First-principles data

Crystal; Space group; System; Method; Remark; Result
Ga4 Ir1 Pd3 Y2; P-4m2, tetragonal; Al_Ga center (site 2 of 3), substituted fraction x = 1/12; PBEsol; doubtful: it relaxed to a cell whose proportions differ from the given one's by over 8%; electronic DOS in a window of about ±0.4 eV centered on the Fermi energy 0.544 states/eV per atom
Pt2CuAl; P4/mmm; Mn substituting for Cu, 25% Mn; HSE06; -; "electronic DOS in a window of about ±0.4 eV centered on the Fermi energy 0.187 states/eV per atom; spin polarization near the Fermi level -15.92 %; total spin moment per cell 4.39 Bohr magnetons; maximum local spin moment 4.224 Bohr magnetons"
Ag1 Ba1 Pd1 Sn2; Cmme, orthorhombic; Co_Pd center, substituted fraction x = 1/6; r²SCAN; -; electronic DOS in a window of about ±0.4 eV centered on the Fermi energy 0.522 states/eV per atom
Ir3 Mo2 Pt1 W2; Pmm2, orthorhombic; neutral V_Mo center, 32-atom supercell; r²SCAN; -; electronic DOS in a window of about ±0.4 eV centered on the Fermi energy 0.669 states/eV per atom
Hf2 Mo1 Zn2; Cmmm, orthorhombic; -; rev-vdW-DF2; -; electronic DOS in a window of about ±0.4 eV centered on the Fermi energy 0.760 states/eV per atom
B4 Mo1 Ta3 W4; Amm2, orthorhombic; -; r2SCAN+SOC; -; electronic DOS in a window of about ±0.4 eV centered on the Fermi energy 0.360 states/eV per atom
Bi1 Ni12 Sn3; P4/mmm, tetragonal; -; r²SCAN; -; electronic DOS in a window of about ±0.4 eV centered on the Fermi energy 0.622 states/eV per atom
ordered Zr0.625Ti0.375N; Cmm2, orthorhombic; -; r2SCAN+SOC; -; electronic DOS in a window of about ±0.4 eV centered on the Fermi energy 0.378 states/eV per atom
Cu1 Fe2 Mn1 Te4; P-42m, tetragonal; -; AM05; not the ground state; "electronic DOS in a window of about ±0.4 eV centered on the Fermi energy 0.952 states/eV per atom; spin polarization near the Fermi level -27.58 %; maximum local spin moment 2.389 Bohr magnetons"
VTaCSe2; -; Br substituting for Se (next to 3 Ta) in a sheet, 25% Br; HISS; -; electronic DOS in a window of about ±0.4 eV centered on the Fermi energy 0.203 states/eV per atom
ScCo4Al8; I4/mmm; neutral Co vacancy, 26-atom cell; r²SCAN; -; electronic DOS in a window of about ±0.4 eV centered on the Fermi energy 0.556 states/eV per atom
Ag3 Mg4 Pd2; P-3m1, trigonal; -; r2SCAN+SOC; -; electronic DOS in a window of about ±0.4 eV centered on the Fermi energy 0.334 states/eV per atom
Br6 Mn1 Rb1 V1; P312, trigonal; neutral H_i center, 27-atom supercell; PBEsol; -; "electronic DOS in a window of about ±0.4 eV centered on the Fermi energy 0.434 states/eV per atom; spin polarization near the Fermi level 100 %; total spin moment per cell 22 Bohr magnetons; maximum local spin moment 4.418 Bohr magnetons"
ordered Sn0.5Ge6.5C; Cm, monoclinic; As_Ge center (site 1 of 13), substituted fraction x = 1/39; mBEEF; -; electronic DOS in a window of about ±0.4 eV centered on the Fermi energy 0.159 states/eV per atom
Hf3 N4 V1; R-3m, rhombohedral; W_Hf center (site 1 of 3), dopant: W, 5.56%; r²SCAN; -; electronic DOS in a window of about ±0.4 eV centered on the Fermi energy 0.381 states/eV per atom
gamma′-Ni3Al; Pm-3m; Mg substituting for Ni, 1 in 24; PBEsol; -; "electronic DOS in a window of about ±0.4 eV centered on the Fermi energy 0.957 states/eV per atom; spin polarization near the Fermi level -15.36 %; total spin moment per cell 3.145 Bohr magnetons; maximum local spin moment 0.210 Bohr magnetons"
Cu1 Ge1 Rh2; Fm-3m, cubic; neutral Cu_Ge center, 32-atom supercell; LDA; -; electronic DOS in a window of about ±0.4 eV centered on the Fermi energy 0.671 states/eV per atom
ordered Sn0.4Ge0.6; C2, monoclinic; Si_Sn center (next to 2 Ge and 2 Sn), substituted fraction x = 1/12; r2SCAN+rVV10; -; electronic DOS in a window of about ±0.4 eV centered on the Fermi energy 0.034 states/eV per atom
Al1 Fe2 Hf1; P4/mmm, tetragonal; neutral Fe_Hf center, 32-atom supercell; PBEsol; -; "electronic DOS in a window of about ±0.4 eV centered on the Fermi energy 0.976 states/eV per atom; spin polarization near the Fermi level -25.71 %; maximum local spin moment 2.054 Bohr magnetons"
Ba5 Bi2 P1; P-1, triclinic; Sb_Bi center, substituted fraction x = 1/8; r²SCAN; -; electronic DOS in a window of about ±0.4 eV centered on the Fermi energy 0.565 states/eV per atom
B11 TiAu; -; Bi_Ti center, substituted fraction x = 1/16; r2SCAN-L; -; electronic DOS in a window of about ±0.4 eV centered on the Fermi energy 0.597 states/eV per atom
Mo1 Ta5; P4/mmm, tetragonal; -; HSE06; -; electronic DOS in a window of about ±0.4 eV centered on the Fermi energy 0.949 states/eV per atom
B6 Fe2 U1; Immm, orthorhombic; -; LDA; -; "electronic DOS in a window of about ±0.4 eV centered on the Fermi energy 0.796 states/eV per atom; spin polarization near the Fermi level 8.71 %; maximum local spin moment 0.381 Bohr magnetons"
CrAu6In; P4/mmm; Co substituting for Cr, 1 in 4; HSE06; not the ground state; "electronic DOS in a window of about ±0.4 eV centered on the Fermi energy 0.280 states/eV per atom; spin polarization near the Fermi level 8.48 %; total spin moment per cell 15.27 Bohr magnetons; maximum local spin moment 4.166 Bohr magnetons"